ScGaAlN₃ in P3m1, +1.5% (0001) biaxial strain, out-of-plane dimension fixed by TM => strain energy per atom 7.111 meV/atom, average in-plane stress (σ_xx + σ_yy)/2 (tensile > 0) 8.164 GPa
β-V₂O₅, under biaxial strain of -2.4% in the (001) plane by LDA => strain energy per atom 12.23 meV/atom, average in-plane stress (σ_xx + σ_yy)/2 (tensile > 0) -7.521 GPa
MgTiN₂ in R3̄m, under biaxial strain of +2% in the (0001) plane by r²SCAN => strain energy per atom 13.18 meV/atom, average in-plane stress (σ_xx + σ_yy)/2 (tensile > 0) 10.77 GPa
ScInSe₂ in P6₃/mmc, under biaxial strain of -1% in the (0001) plane by r2SCAN-L => strain energy per atom 1.344 meV/atom, average in-plane stress (σ_xx + σ_yy)/2 (tensile > 0) -0.921 GPa
C40 CrSi2 in P6222, -1% biaxial strain in the (0001) plane by LDA => strain energy per atom 3.502 meV/atom, average in-plane stress (σ_xx + σ_yy)/2 (tensile > 0) -4.951 GPa
AlGa₂NAs₂ in Imm2, +2.25% uniaxial deformation along [100] by SevenNet-l3i5 (machine-learned potential) => strain energy per atom 2.171 meV/atom, axial stress under uniaxial loading (tensile positive) 1.671 GPa
GaAl2N3 in Imm2, +0.75% uniaxial strain along [001] by r²SCAN => strain energy per atom 0.318 meV/atom, axial stress under uniaxial loading (tensile positive) 1.432 GPa
Al₃B₂P₃As₂ in R3m, under biaxial strain of -1.5% in the (0001) plane by MACE-MPA-0 (machine-learned potential) => strain energy per atom 5.065 meV/atom, average in-plane stress (σ_xx + σ_yy)/2 (tensile > 0) -2.991 GPa